strontium calcium gold antimonide (Sr$_{3}$CaAu$_{4}$Sb$_{4}$) in Fmm2
functional: DFT-PBEsol
remark: doubtful: the cell and its end members may not have kept one structure
energy relative to the composition-weighted average of SrAuSb and CaAuSb in their P-6m2 forms: 4.869 meV atom⁻¹